First-principles data

uncovered (111) face of platinum, C atom (bonded to 3 H and Si; one of 3 alike) of intact adsorbed SiMe3Cl, adsorbed at a surface density of 0.94 × 10¹⁴ per cm²; PBEsol ΔSCF on r²SCAN+rVV10 geometries (remark: its lab check passed, but had no case like this; at best metastable, as a reacted form is lower); BE(C 1s) relative to the Fermi edge with single-line experimental calibration 283.50 eV
bare Co(0001), C atom (bonded to 3 H and C; one of 2 alike) of intact adsorbed acetone, coverage 1.19 per nm²; RPBE ΔSCF on r²SCAN+rVV10 geometries; BE(C 1s) relative to the Fermi edge with single-line experimental calibration 284.51 eV
F/a-SiO₂ at 4.1 F atoms nm⁻², C atom (bonded to 2 H and 2 C) of intact adsorbed (3-aminopropyl)triethoxysilane, adsorbed at a surface density of 0.69 × 10¹⁴ per cm²; r²SCAN ΔSCF on r²SCAN+rVV10 geometries (remark: its lab check passed, but had no case like this; one small patch, and a learned potential made the glass; the surface is metastable, as it has a lower form); C 1s core-level binding energy (CLBE, from the surface's pre-adsorption vacuum level, aligned to one measured peak) 290.72 eV
uncovered, distorted (100) face of TaN in its cubic phase, C atom (bonded to 3 H and N; one of 4 alike) of intact adsorbed Zr(NEtMe)4, adsorbed at a surface density of 0.65 × 10¹⁴ per cm²; RPBE ΔSCF on r²SCAN+rVV10 geometries (remark: its lab check passed, but had no case like this; the thin slab distorts; the surface is metastable, as it has a lower form; the slab is probably too thin, so it may be 0.4 eV off; the hole is probably overscreened in this small cell); BE(C 1s) relative to the Fermi edge with single-line experimental calibration 286.30 eV
uncovered (100) face of copper, C atom (in C5H5; bonded to H and 2 C, and to Cu of the surface; one of 4 alike) of reacted MgCp2 (split into C5H5Mg (on Cu) and C5H5 (on Cu)), adsorbed at a surface density of 0.99 × 10¹⁴ per cm²; RPBE ΔSCF on r²SCAN+rVV10 geometries (remark: its lab check passed, but had no case like this; other products may be lower); BE(C 1s) relative to the Fermi edge with single-line experimental calibration 284.14 eV
hydroxylated (0001) surface of wurtzite ZnO with 5.6 bridging OH groups per nm², C atom (bonded to O and Mo, and to O of the surface) of intact adsorbed Mo(CO)6, adsorbed at a surface density of 0.92 × 10¹⁴ per cm²; r²SCAN ΔSCF on r²SCAN+rVV10 geometries (remark: its lab check passed, but had no case like this; the slab has an unscreened polarization field; the slab's own field lowers the top's lines by roughly 0.2 eV against the substrate's; a bond of the surface opens; less sure, as electrons probably drifted into a level that the hole pulls down); C 1s core-level binding energy (CLBE, from the surface's pre-adsorption vacuum level, aligned to one measured peak) 289.71 eV
uncovered (111) face of aluminum, C atom (in C5H7CuO2; bonded to O and 2 C; one of 2 alike) of the adsorbed product of the step Cu(acac)2 → Cu(acac)* + acac*, adsorbed at a surface density of 0.91 × 10¹⁴ per cm²; r²SCAN ΔSCF on r²SCAN+rVV10 geometries (remark: its lab check passed, but had no case like this; the product may have lower forms; a charge-transfer final state, so the main line may lie higher); BE(C 1s) relative to the Fermi edge with single-line experimental calibration 286.03 eV
amorphous HfO₂ with 6.7 OH groups/nm², C atom (in C4H10AlO; bonded to H, O and 2 C) of the adsorbed product of the step O-H* + AlMe2(OiPr) → O-AlMe(OiPr)* + CH4, adsorbed at a surface density of 0.84 × 10¹⁴ per cm²; r²SCAN ΔSCF on r²SCAN+rVV10 geometries (remark: its lab check passed, but had no case like this; one small patch, and a learned potential made the glass; the product may have lower forms); C 1s core-level binding energy (CLBE, from the surface's pre-adsorption vacuum level, aligned to one measured peak) 291.09 eV
OH-terminated Si(111) (one OH per surface Si atom), C atom (in CH3; bonded to 3 H, and to Si of the surface) of reacted InMe3 (split into C2H7InO (with OH from the slab, with no bond to the surface) and CH3 (on Si)), adsorbed at a surface density of 0.87 × 10¹⁴ per cm²; HSE06 ΔSCF on r²SCAN+rVV10 geometries (remark: its lab check passed, but had no case like this; an idealized termination; other products may be lower); C 1s core-level binding energy (CLBE, from the surface's pre-adsorption vacuum level, aligned to one measured peak) 288.52 eV
Ru(0001)-p(2×2)-O (θ = 1/4, hcp sites), C atom (in CH3Zn; bonded to 3 H and Zn) of reacted ZnMe2 (split into CH3Zn (on Ru) and CH3 (on Ru)), adsorbed at a surface density of 0.99 × 10¹⁴ per cm²; RPBE ΔSCF on r²SCAN+rVV10 geometries (remark: its lab check passed, but had no case like this; other products may be lower); BE(C 1s) relative to the Fermi edge with single-line experimental calibration 282.99 eV
O-covered Mo(110) (0.50 ML, threefold sites, 2×1), C atom (in C11H19O2; bonded to 3 H and C; one of 6 alike) of reacted 2,2,6,6-tetramethyl-3,5-heptanedione (enol) (split into C11H19O2 (on Mo) and H (on O)), adsorbed at a surface density of 0.55 × 10¹⁴ per cm²; r²SCAN ΔSCF on r²SCAN+rVV10 geometries (remark: its lab check passed, but had no case like this; other products may be lower); BE(C 1s) relative to the Fermi edge with single-line experimental calibration 284.86 eV
hydroxyl-covered (0001) face of alpha-Al₂O₃ bearing 15.3 bridged OH groups per square nanometre, C atom (in a molecule with no bond to the surface; bonded to 3 H and C) of intact adsorbed butanal, adsorbed at a surface density of 0.73 × 10¹⁴ per cm²; HSE06 ΔSCF on r²SCAN+rVV10 geometries; C 1s core-level binding energy (CLBE, from the surface's pre-adsorption vacuum level, aligned to one measured peak) 289.83 eV
bare 4H-SiC(11-20), surface C atom (bonded to 3 Si, and to C of the adsorbate; level with the adsorbate-free surface's top heavy atom) beside intact adsorbed aniline, adsorbed at a surface density of 0.93 × 10¹⁴ per cm²; HSE06 ΔSCF on r²SCAN+rVV10 geometries; C 1s core-level binding energy (CLBE, from the surface's pre-adsorption vacuum level, aligned to one measured peak) 288.93 eV; carbon 1s core-electron binding energy shift (ΔCEBE) from the same level in the substrate 1.03 eV
bare (010) surface of NiSi (space group Pnma, b < a and b < c), C atom (bonded to H, C and Co, and to Si of the surface) of intact adsorbed dicobalt hexacarbonyl tert-butylacetylene, adsorbed at a surface density of 0.44 × 10¹⁴ per cm²; PBEsol ΔSCF on r²SCAN+rVV10 geometries (remark: its lab check passed, but had no case like this; the thin slab distorts; the surface is metastable, as it has a lower form; partly dissociated, with a bond stretched by over 18%; a bond of the surface opens); BE(C 1s) relative to the Fermi edge with single-line experimental calibration 283.12 eV
hydroxylated h-La₂O₃(0001) with 10.0 OH nm⁻², C atom (bonded to O and 2 C) of intact adsorbed hexafluoroacetylacetone (enol), adsorbed at a surface density of 0.83 × 10¹⁴ per cm²; r²SCAN ΔSCF on r²SCAN+rVV10 geometries (remark: its lab check passed, but had no case like this; one of several forms of this termination; the surface is metastable, as it has a lower form; a bond of the surface opens; a little less sure, as it converged slowly); C 1s core-level binding energy (CLBE, from the surface's pre-adsorption vacuum level, aligned to one measured peak) 290.33 eV
uncovered (110) face of tantalum, C atom (in C2H5Ga; bonded to 2 H, C and Ga) of reacted GaEt3 (split into C2H5Ga (on Ta), C2H5 (on Ta), C2H4 (on Ta) and H (on Ta)), adsorbed at a surface density of 0.81 × 10¹⁴ per cm²; r²SCAN ΔSCF on r²SCAN+rVV10 geometries (remark: its lab check passed, but had no case like this; other products may be lower; a charge-transfer final state, so the main line may lie higher); BE(C 1s) relative to the Fermi edge with single-line experimental calibration 283.82 eV
bare, unpassivated (10-10) GaN, C atom (bonded to O and Co) of intact adsorbed CoCp(CO)2, adsorbed at a surface density of 1.01 × 10¹⁴ per cm²; r²SCAN ΔSCF on r²SCAN+rVV10 geometries (remark: its lab check passed, but had no case like this; less sure, as electrons probably drifted into a level that the hole pulls down); C 1s core-level binding energy (CLBE, from the surface's pre-adsorption vacuum level, aligned to one measured peak) 291.92 eV
monoclinic ZrO₂(-111) hydroxylated to 4.5 bridged OH groups/nm², C atom (bonded to 3 H and C; one of 2 alike) of intact adsorbed Ru(EtCp)2, adsorbed at a surface density of 0.75 × 10¹⁴ per cm²; HSE06 ΔSCF on r²SCAN+rVV10 geometries (remark: its lab check passed, but had no case like this); C 1s core-level binding energy (CLBE, from the surface's pre-adsorption vacuum level, aligned to one measured peak) 289.90 eV
bare Si0.5Ge0.5(100), with buckled dimers (p(2×2)), C atom (bonded to 2 H, C and Zn; one of 2 alike) of intact adsorbed ZnEt2, coverage 0.82 per nm²; r²SCAN ΔSCF on r²SCAN+rVV10 geometries (remark: its lab check passed, but had no case like this; one random arrangement of the alloy; at best metastable, as a reacted form is lower); C 1s core-level binding energy (CLBE, from the surface's pre-adsorption vacuum level, aligned to one measured peak) 287.84 eV
clean rutile SnO₂(110) surface, C atom (in CHO2; bonded to H and 2 O) of reacted HCOOH (split into CHO2 (on Sn) and H (on O)), adsorbed at a surface density of 0.78 × 10¹⁴ per cm²; r²SCAN ΔSCF on r²SCAN+rVV10 geometries (remark: its lab check passed, but had no case like this; other products may be lower; less sure, as electrons probably drifted into a level that the hole pulls down); C 1s core-level binding energy (CLBE, from the surface's pre-adsorption vacuum level, aligned to one measured peak) 295.30 eV
chlorinated rutile TiO2(110), with 2.6 terminal Cl and 2.6 bridging Cl per nm², C atom (bonded to 3 H and C) of intact adsorbed EtSH, adsorbed at a surface density of 0.87 × 10¹⁴ per cm²; PBEsol ΔSCF on r²SCAN+rVV10 geometries (remark: its lab check passed, but had no case like this); C 1s core-level binding energy (CLBE, from the surface's pre-adsorption vacuum level, aligned to one measured peak) 290.59 eV
clean β-Si₃N₄(10-10) slab, C atom (bonded to 3 H and N; one of 2 alike) of intact adsorbed SiMe3(NMe2), adsorbed at a surface density of 0.76 × 10¹⁴ per cm²; PBEsol ΔSCF on r²SCAN+rVV10 geometries (remark: its lab check passed, but had no case like this; a bond of the surface opens); C 1s core-level binding energy (CLBE, from the surface's pre-adsorption vacuum level, aligned to one measured peak) 292.16 eV
bare, unpassivated (100) TiN, C atom (in C4H10AlO; bonded to 3 H and C; one of 2 alike) of the adsorbed product of the step AlMe2(OiPr) → AlMe(OiPr)* + Me*, adsorbed at a surface density of 0.86 × 10¹⁴ per cm²; RPBE ΔSCF on r²SCAN+rVV10 geometries (remark: its lab check passed, but had no case like this; the program warned about the relaxation's electronic state; the product may have lower forms; the hole is probably overscreened in this small cell; a charge-transfer final state, so the main line may lie higher); BE(C 1s) relative to the Fermi edge with single-line experimental calibration 286.24 eV
AlN(0001), with three F for every four top Al atoms, C atom (bonded to 3 H and In; C-In 2.11 Å) of intact adsorbed InMe3, coverage 1.00 per nm²; HSE06 ΔSCF on r²SCAN+rVV10 geometries (remark: its lab check passed, but had no case like this; the slab has an unscreened polarization field; partly dissociated, with a bond stretched by over 18%; the slab's own field lowers the top's lines by roughly 0.55 eV against the substrate's; at best metastable, as a reacted form is lower; a bond of the surface opens); C 1s core-level binding energy (CLBE, from the surface's pre-adsorption vacuum level, aligned to one measured peak) 290.74 eV
uncovered (0001) face of titanium, C atom (in C5HF4O2; bonded to 2 F and C; one of 2 alike) of reacted hexafluoroacetylacetone (enol) (split into C5HF4O2 (on Ti), 2 × F (on Ti) and H (on Ti)), adsorbed at a surface density of 0.84 × 10¹⁴ per cm²; RPBE ΔSCF on r²SCAN+rVV10 geometries (remark: its lab check passed, but had no case like this; other products may be lower); BE(C 1s) relative to the Fermi edge with single-line experimental calibration 288.20 eV
bare Cu2O(111), C atom (bonded to 3 H and C) of intact adsorbed acetic acid, coverage 0.81 per nm²; PBEsol ΔSCF on r²SCAN+rVV10 geometries (remark: its lab check passed, but had no case like this; another termination may be more stable; the surface is metastable, as it has a lower form; includes a rearrangement of the slab; less sure, as electrons probably drifted into a level that the hole pulls down); C 1s core-level binding energy (CLBE, from the surface's pre-adsorption vacuum level, aligned to one measured peak) 291.08 eV
m-ZrO₂(010) with TiN(001) top and bottom electrodes and 5.5 additional O atoms per nm², added C atom (bonded to 5 Ti at 2.08 to 2.17 Å; in the electrode's outer plane) at C on N's site (in the electrode's outer plane) in a stack; r²SCAN ΔSCF (remark: atoms' shifts narrowly missed their lab check; one small model of the interface; the oxide's binding energies are probably too high); C 1s CEBE (zero at E_F, scale calibrated to one measured line) 281.78 eV
TiN(111)/o-Hf₀.₅Zr₀.₅O₂/TiN(111) capacitor with 5.6 excess O atoms/nm², added C atom (bonded to 6 Ti at 2.05 to 2.10 Å; 1.1 Å into the electrode from the electrode's outer plane that the polarization points towards) at C on N's site (1.1 Å into the electrode from the electrode's outer plane that the polarization points towards) in a stack; LAK ΔSCF on r²SCAN geometries (remark: atoms' shifts narrowly missed their lab check; one small model of the interface; the oxide has a head-to-head domain wall); C 1s CEBE (zero at E_F, scale calibrated to one measured line) 282.48 eV
amorphous InGaZnO4 with 6.9 OH per nm², C atom (in C4H13N2OSn; bonded to 3 H and N; C-N 1.48 Å; one of 2 alike) of the adsorbed product of the step O-Sn(NMe2)3* + H2O → O-Sn(NMe2)2(OH)* + HNMe2 (earlier: Sn(NMe2)4 binds at O-H and loses NMe2 as HNMe2), coverage 0.86 per nm²; HSE06 ΔSCF on r²SCAN+rVV10 geometries (remark: its lab check passed, but had no case like this; one small patch, and a learned potential made the glass; the surface is metastable, as it has a lower form; the product may have lower forms); C 1s core-level binding energy (CLBE, from the surface's pre-adsorption vacuum level, aligned to one measured peak) 290.18 eV
Ge(100)-(2×1), with one OH and one H on each dimer, and every OH on the same side of the row, C atom (in C4H10AlO; bonded to 3 H and C; one of 2 alike) of the adsorbed product of the step O-H* + AlMe2(OiPr) → O-AlMe(OiPr)* + CH4, coverage 0.78 per nm²; HSE06 ΔSCF on r²SCAN+rVV10 geometries (remark: its lab check passed, but had no case like this; the product may have lower forms); C 1s core-level binding energy (CLBE, from the surface's pre-adsorption vacuum level, aligned to one measured peak) 289.17 eV